amorphous SiO2 with 4.1 OH per nm², reaction [C4H10O2Si]H* + RuO4 → [C4H10O2Si]ORuO2(OH)* at a full inhibitor layer of butyltrihydroxysilane (bound by Si(nBu)(OH)3 + H* → SiC4H11O2* + H2O; 2.8 per nm²), less one molecule per cell,, 1.45 nm² cell, gas at 10 Pa; transition-state theory on HSE06-D3(BJ)//r2SCAN+rVV10 (remark: not checked against measurements; an unconfirmed saddle; its electronic state is in doubt; one patch of a glass that a learned potential made; the slab has a lower form; with estimated vibrations); Arrhenius activation energy of the reaction from the adsorbed state (250 °C) 0.96 eV; log10 of the rate constant of the reaction from the adsorbed state in s⁻¹ (250 °C) 2.4; log10 of the reverse rate constant in s⁻¹ (250 °C) -12.1; log10 of the reaction probability per collision (250 °C) -7.7